{"formula": "a-Ga-Zn-O (cation ratio Ga:Zn = 1:2)", "case": "Zn atom (neighbours O at 1.95, 2.01, 2.06, 2.09 and 2.30 Å; nearest metal Zn at 2.81 Å; 7.2 Å from the defect) at an O vacancy holding one H (charge 0; as H on metal; the missing O was bonded to 4 Zn; nearest metals Zn at 1.7 Å, Zn at 2.0 Å, Zn at 2.3 Å, Zn at 2.7 Å and Zn at 3.2 Å)", "xc": "r²SCAN", "remark": "a learned potential made the glass; it may ionize in a larger cell; this form is never the stable one in HSE06", "integrated s spin density within the atom's PAW sphere [electrons]": 0.003, "p-orbital spin population in the atom's PAW sphere [electrons]": 0.002, "d-orbital spin population in the atom's PAW sphere [electrons]": 0.001}
{"formula": "a-Ga-Zn-O (cation ratio Ga:Zn = 2:1)", "case": "Ga atom (neighbours O at 1.82, 1.83, 1.84 and 1.90 Å; nearest metal Ga at 3.05 Å; 4.78 Å from the defect) at an O vacancy holding one H (charge 0; as H on metal; the missing O was bonded to 3 Ga; nearest metals Ga at 1.6 Å, Ga at 1.9 Å, Ga at 2.1 Å, Ga at 3.6 Å and Ga at 3.6 Å)", "xc": "LAK on r2SCAN geometries", "remark": "a learned potential made the glass; this form is never the stable one in HSE06", "integrated s spin density within the atom's PAW sphere [electrons]": 0.003, "p-orbital spin population in the atom's PAW sphere [electrons]": 0.002, "d-orbital spin population in the atom's PAW sphere [electrons]": 0.001}
{"formula": "amorphous InGaZnO4 (a-InGaZnO4)", "case": "In atom (neighbours O at 2.06, 2.07, 2.11 and 2.64 Å; nearest metal Ga at 3.28 Å; 1.91 Å from the defect) with the most spin in its sphere at an O vacancy (charge +1; the missing O was bonded to 2 In and 1 Ga; nearest metals In at 1.9 Å, In at 2.0 Å, Ga at 2.6 Å, Ga at 2.7 Å and In at 3.5 Å)", "xc": "LAK on r2SCAN geometries", "remark": "a learned potential made the glass", "integrated s spin density within the atom's PAW sphere [electrons]": 0.097, "p-orbital spin population in the atom's PAW sphere [electrons]": 0.077, "d-orbital spin population in the atom's PAW sphere [electrons]": 0.000}
{"formula": "amorphous indium gallium zinc oxide with an atomic ratio of In:Ga:Zn = 1:3:2", "case": "H atom (neighbours Zn at 1.64 Å (which has 3 O), Ga at 1.80 Å (4 O); nearest O at 2.51 and 2.56 Å) at an O vacancy holding one H (charge 0; as H on metal; the missing O was bonded to 1 In, 1 Ga and 2 Zn; nearest metals Ga at 1.6 Å, Zn at 1.9 Å, In at 2.6 Å, Zn at 2.6 Å and Zn at 3.6 Å)", "xc": "LAK on r2SCAN geometries", "remark": "a learned potential made the glass; it may ionize in a larger cell; this form is never the stable one in HSE06", "integrated s spin density within the atom's PAW sphere [electrons]": 0.002}
{"formula": "a-In-Ga-O (cation ratio In:Ga = 1:1)", "case": "H atom (neighbours Ga at 1.61 Å (which has 3 O), Ga at 2.00 Å (5 O); nearest O at 2.53 and 2.54 Å) at an O vacancy holding one H (charge 0; as H on metal; the missing O was bonded to 3 Ga; nearest metals Ga at 1.8 Å, In at 2.0 Å, Ga at 2.7 Å, Ga at 3.3 Å and Ga at 3.4 Å)", "xc": "LAK on r2SCAN geometries", "remark": "a learned potential made the glass; this form is never the stable one in HSE06", "integrated s spin density within the atom's PAW sphere [electrons]": 0.010}
{"formula": "amorphous Ga2O3 (a-Ga2O3)", "case": "Ga atom (neighbours O at 1.85, 1.85, 1.88 and 1.90 Å; nearest metal Ga at 2.95 Å; 4.99 Å from the defect) at an O vacancy (charge +1; the missing O was bonded to 3 Ga; nearest metals Ga at 1.7 Å, Ga at 2.1 Å, Ga at 2.4 Å, Ga at 3.2 Å and Ga at 3.4 Å)", "xc": "HSE06 on r2SCAN geometries", "remark": "a learned potential made the glass; this form is never the stable one in HSE06", "integrated s spin density within the atom's PAW sphere [electrons]": 0.005, "p-orbital spin population in the atom's PAW sphere [electrons]": 0.004, "d-orbital spin population in the atom's PAW sphere [electrons]": 0.001}
{"formula": "amorphous In-Zn oxide (In:Zn = 1:2)", "case": "In atom (neighbours O at 2.04, 2.11, 2.16 and 2.29 Å; nearest metal Zn at 2.83 Å; 2.13 Å from the defect) with the most spin in its sphere at an O vacancy (charge +1; the missing O was bonded to 4 In; nearest metals In at 1.9 Å, In at 2.1 Å, In at 2.5 Å, Zn at 2.9 Å and In at 2.9 Å)", "xc": "HSE06 on r2SCAN geometries", "remark": "a learned potential made the glass; it may ionize in a larger cell; this form is never the stable one in HSE06", "integrated s spin density within the atom's PAW sphere [electrons]": 0.072, "p-orbital spin population in the atom's PAW sphere [electrons]": 0.051, "d-orbital spin population in the atom's PAW sphere [electrons]": 0.010}
{"formula": "a-In-Zn-O (cation ratio In:Zn = 1:5)", "case": "O atom (neighbours Zn at 1.93 Å (which has 4 O), In at 2.09 Å (5 O), In at 2.13 Å (4 O), Zn at 2.35 Å (5 O); 3.63 Å from the defect) at an O vacancy holding one H (charge 0; as H on metal; the missing O was bonded to 2 In and 1 Zn; nearest metals In at 2.3 Å, Zn at 2.5 Å, Zn at 2.6 Å, In at 2.7 Å and In at 2.8 Å)", "xc": "LAK on r2SCAN geometries", "remark": "a learned potential made the glass; the structure isn't a minimum in HSE06; this form is never the stable one in HSE06", "integrated s spin density within the atom's PAW sphere [electrons]": 0.005, "p-orbital spin population in the atom's PAW sphere [electrons]": 0.051}
{"formula": "amorphous In-Ga-Zn oxide (In:Ga:Zn = 3:1:2)", "case": "In atom (neighbours O at 2.06, 2.10, 2.13 and 2.19 Å; nearest metal Ga at 2.78 Å; 1.98 Å from the defect) at an O vacancy (charge +1; the missing O was bonded to 1 In, 1 Ga and 2 Zn; nearest metals Ga at 1.8 Å, In at 2.0 Å, Zn at 2.6 Å, Zn at 2.8 Å and Zn at 2.9 Å)", "xc": "HSE06 on r2SCAN geometries", "remark": "a learned potential made the glass; the structure isn't a minimum in HSE06; this form is never the stable one in HSE06", "integrated s spin density within the atom's PAW sphere [electrons]": 0.034, "p-orbital spin population in the atom's PAW sphere [electrons]": 0.045, "d-orbital spin population in the atom's PAW sphere [electrons]": 0.023}
{"formula": "amorphous indium gallium zinc oxide with an atomic ratio of In:Ga:Zn = 3:2:1", "case": "In atom (neighbours O at 2.11, 2.12, 2.12 and 2.18 Å; nearest metal In at 3.17 Å; 3.79 Å from the defect) at an O vacancy holding one H (charge 0; as H on metal; the missing O was bonded to 1 In, 1 Ga and 1 Zn; nearest metals Zn at 1.9 Å, Ga at 1.9 Å, In at 2.2 Å, Ga at 3.3 Å and Ga at 3.8 Å)", "xc": "r²SCAN", "remark": "a learned potential made the glass; this form is never the stable one in HSE06", "integrated s spin density within the atom's PAW sphere [electrons]": 0.060, "p-orbital spin population in the atom's PAW sphere [electrons]": 0.040, "d-orbital spin population in the atom's PAW sphere [electrons]": 0.009}
{"formula": "amorphous indium gallium zinc oxide with an atomic ratio of In:Ga:Zn = 1:1:2", "case": "O atom (neighbours Zn at 1.89 Å (which has 3 O), Zn at 1.95 Å (4 O), In at 2.14 Å (5 O); 3.33 Å from the defect) at an O vacancy (charge +1; the missing O was bonded to 1 In, 1 Ga and 2 Zn; nearest metals Zn at 1.8 Å, Zn at 2.1 Å, In at 2.1 Å, Ga at 2.4 Å and Zn at 3.5 Å)", "xc": "LAK on r2SCAN geometries", "remark": "a learned potential made the glass; it may ionize in a larger cell; this form is never the stable one in HSE06", "integrated s spin density within the atom's PAW sphere [electrons]": 0.005, "p-orbital spin population in the atom's PAW sphere [electrons]": 0.050}
{"formula": "a-Ga-Zn-O (cation ratio Ga:Zn = 1:1)", "case": "H atom (neighbours Zn at 1.73 Å (which has 4 O), Zn at 2.00 Å (4 O); nearest O at 2.56 and 2.62 Å) with the most spin in its sphere at interstitial H (charge 0; as H on metal; nearest metals Zn at 1.7 Å, Zn at 2.0 Å, Ga at 3.0 Å, Ga at 3.1 Å and Ga at 3.1 Å)", "xc": "r²SCAN", "remark": "a learned potential made the glass; this form is never the stable one in HSE06", "integrated s spin density within the atom's PAW sphere [electrons]": 0.201}
{"formula": "amorphous In-Ga-Zn oxide (In:Ga:Zn = 1:3:6)", "case": "O atom (neighbours Zn at 1.90 Å (which has 4 O), Zn at 2.00 Å (3 O), Zn at 2.02 Å (5 O), In at 2.09 Å (6 O); 3.14 Å from the defect) at an O vacancy (charge +1; the missing O was bonded to 4 Zn; nearest metals Zn at 1.8 Å, Zn at 2.1 Å, Zn at 2.7 Å, Zn at 2.8 Å and Ga at 3.5 Å)", "xc": "HSE06 on r2SCAN geometries", "remark": "a learned potential made the glass; this form is never the stable one in HSE06", "integrated s spin density within the atom's PAW sphere [electrons]": 0.005, "p-orbital spin population in the atom's PAW sphere [electrons]": 0.038}
{"formula": "amorphous indium gallium zinc oxide with an atomic ratio of In:Ga:Zn = 4:2:3", "case": "Ga atom (neighbours O at 1.81, 1.87 and 1.91 Å; nearest metal Zn at 2.95 Å; 1.91 Å from the defect) with the most spin in its sphere at an O vacancy (charge +1; the missing O was bonded to 1 In, 1 Ga and 1 Zn; nearest metals Ga at 1.9 Å, Zn at 2.4 Å, In at 2.5 Å, Zn at 2.9 Å and In at 3.5 Å)", "xc": "LAK on r2SCAN geometries", "remark": "a learned potential made the glass; it may ionize in a larger cell; this form is never the stable one in HSE06", "integrated s spin density within the atom's PAW sphere [electrons]": 0.132, "p-orbital spin population in the atom's PAW sphere [electrons]": 0.108, "d-orbital spin population in the atom's PAW sphere [electrons]": 0.002}
{"formula": "a-Ga-Zn-O (cation ratio Ga:Zn = 5:1)", "case": "O atom (neighbours Ga at 1.84 Å (which has 4 O), Ga at 1.85 Å (4 O), Ga at 1.93 Å (3 O); 3.67 Å from the defect) at an O vacancy (charge +1; the missing O was bonded to 3 Ga; nearest metals Ga at 1.8 Å, Ga at 2.1 Å, Ga at 2.6 Å, Ga at 3.1 Å and Ga at 3.1 Å)", "xc": "LAK on r2SCAN geometries", "remark": "a learned potential made the glass; this form is never the stable one in HSE06", "integrated s spin density within the atom's PAW sphere [electrons]": 0.006, "p-orbital spin population in the atom's PAW sphere [electrons]": 0.041}
{"formula": "amorphous indium gallium zinc oxide with an atomic ratio of In:Ga:Zn = 2:1:2", "case": "In atom (neighbours O at 2.06, 2.07, 2.13 and 2.13 Å; nearest metal Zn at 3.14 Å; 1.91 Å from the defect) at an O vacancy (charge +1; the missing O was bonded to 1 In, 1 Ga and 1 Zn; nearest metals Zn at 1.8 Å, In at 1.9 Å, Ga at 2.4 Å, Zn at 3.0 Å and In at 3.3 Å)", "xc": "LAK on r2SCAN geometries", "remark": "a learned potential made the glass; this form is never the stable one in HSE06", "integrated s spin density within the atom's PAW sphere [electrons]": 0.030, "p-orbital spin population in the atom's PAW sphere [electrons]": 0.032, "d-orbital spin population in the atom's PAW sphere [electrons]": 0.016}
{"formula": "amorphous indium gallium zinc oxide with an atomic ratio of In:Ga:Zn = 4:1:1", "case": "In atom (neighbours O at 2.10, 2.12, 2.14, 2.22, 2.26 and 2.28 Å; nearest metal Ga at 2.93 Å; 4.94 Å from the defect) at an O vacancy (charge +1; the missing O was bonded to 3 In and 1 Zn; nearest metals In at 2.0 Å, In at 2.3 Å, Zn at 2.4 Å, In at 2.4 Å and Zn at 3.2 Å)", "xc": "HSE06 on r2SCAN geometries", "remark": "a learned potential made the glass; it may ionize in a larger cell; this form is never the stable one in HSE06", "integrated s spin density within the atom's PAW sphere [electrons]": 0.003, "p-orbital spin population in the atom's PAW sphere [electrons]": 0.002, "d-orbital spin population in the atom's PAW sphere [electrons]": 0.000}
{"formula": "amorphous indium gallium zinc oxide with an atomic ratio of In:Ga:Zn = 1:2:1", "case": "O atom (neighbours Zn at 1.99 Å (which has 5 O), In at 2.07 Å (5 O), In at 2.10 Å (6 O); 3.23 Å from the defect) at an O vacancy (charge +1; the missing O was bonded to 1 In and 2 Ga; nearest metals Ga at 1.7 Å, In at 2.0 Å, Ga at 2.4 Å, Zn at 2.7 Å and Ga at 3.6 Å)", "xc": "r²SCAN", "remark": "a learned potential made the glass; this form is never the stable one in HSE06", "integrated s spin density within the atom's PAW sphere [electrons]": 0.003, "p-orbital spin population in the atom's PAW sphere [electrons]": 0.044}
{"formula": "amorphous indium gallium zinc oxide with an atomic ratio of In:Ga:Zn = 2:1:1", "case": "In atom (neighbours O at 2.09, 2.12, 2.19, 2.24 and 2.33 Å; H at 2.07 Å; nearest metal Zn at 3.05 Å; 2.07 Å from the defect) at interstitial H (charge 0; as H on metal; nearest metals Zn at 1.7 Å, In at 2.1 Å, Zn at 2.6 Å, In at 2.8 Å and In at 3.0 Å)", "xc": "HSE06 on r2SCAN geometries", "remark": "a learned potential made the glass; the structure isn't a minimum in HSE06; this form is never the stable one in HSE06", "integrated s spin density within the atom's PAW sphere [electrons]": -0.006, "p-orbital spin population in the atom's PAW sphere [electrons]": 0.001, "d-orbital spin population in the atom's PAW sphere [electrons]": 0.009}
{"formula": "amorphous In-Ga oxide (In:Ga = 1:5)", "case": "Ga atom (neighbours O at 1.78, 1.81 and 1.84 Å; nearest metal Ga at 2.82 Å; 1.47 Å from the defect) at an O vacancy (charge +1; the missing O was bonded to 1 In and 2 Ga; nearest metals Ga at 1.5 Å, Ga at 2.0 Å, In at 2.5 Å, Ga at 3.3 Å and Ga at 3.6 Å)", "xc": "LAK on r2SCAN geometries", "remark": "a learned potential made the glass; this form is never the stable one in HSE06", "integrated s spin density within the atom's PAW sphere [electrons]": 0.029, "p-orbital spin population in the atom's PAW sphere [electrons]": 0.064, "d-orbital spin population in the atom's PAW sphere [electrons]": 0.017}
{"formula": "amorphous indium gallium zinc oxide with an atomic ratio of In:Ga:Zn = 5:1:6", "case": "In atom (neighbours O at 2.05, 2.11, 2.15, 2.18 and 2.40 Å; nearest metal In at 2.99 Å; 2.79 Å from the defect) at an O vacancy holding two H (charge +1; as two H on metals; the missing O was bonded to 2 In and 1 Ga; nearest metals Ga at 1.7 Å, In at 2.1 Å, Zn at 3.1 Å, In at 3.3 Å and Zn at 3.3 Å)", "xc": "r²SCAN", "remark": "a learned potential made the glass; the structure isn't a minimum in HSE06; this form is never the stable one in HSE06", "integrated s spin density within the atom's PAW sphere [electrons]": -0.002, "p-orbital spin population in the atom's PAW sphere [electrons]": -0.003, "d-orbital spin population in the atom's PAW sphere [electrons]": 0.000}
{"formula": "amorphous In-Ga oxide (In:Ga = 3:1)", "case": "O atom (neighbours In at 2.13 Å (which has 6 O), In at 2.17 Å (5 O), In at 2.19 Å (5 O), In at 2.27 Å (6 O); 3.29 Å from the defect) at an O vacancy holding one H (charge 0; as H on metal; the missing O was bonded to 4 In; nearest metals In at 1.9 Å, In at 2.0 Å, In at 2.4 Å, In at 3.8 Å and In at 3.8 Å)", "xc": "r²SCAN", "remark": "a learned potential made the glass; it may ionize in a larger cell; this form is never the stable one in HSE06", "integrated s spin density within the atom's PAW sphere [electrons]": 0.005, "p-orbital spin population in the atom's PAW sphere [electrons]": 0.034}